Calculated properties

| Compound | Case | Method | Remark | off-normal exit angle of the reflected Ar projectile [°] | Scattering angle θ of reflected argon (from the direction of incidence) [°] |
|---|---|---|---|---|---|
| α-quartz SiO2(0001) bearing 9.7 nm⁻² geminal silanols, OH-to-F exchanged at 9.7 nm⁻² | one impact of a neutral 25 eV Ar atom, normal incidence, aimed 0.1 Å from the highest Si atom, on a line passing 0.91 Å from an F 1.3 Å above the top and 0.10 Å from an Si at the top, slab at 0 K | r2SCAN molecular dynamics | not checked against measurements; one trajectory, not a mean | 7 | 173 |